Simulation summary

MFM capacitor at V = 0 (film: Pca21 Hf0.5Zr0.5O2 (001), both electrodes: TiN (111) with N termination), 8 cation planes thick, ordered alloy, rock-salt TiN strained to fit the film, abrupt single-domain model, polarization counted from cubic fluorite, with 1 O added for each outermost cation at its top interface, polarized away from the top interface by PBEsol on r²SCAN+rVV10 geometries (remark: not checked against measurements; an electrode reconstructed; an electrode reconstructed in the reference capacitor; includes any change in the interface's reconstruction) => O insertion energy at the stoichiometric interface (μ_O from O2 at 0 K, no correction applied) -2.46 eV per O added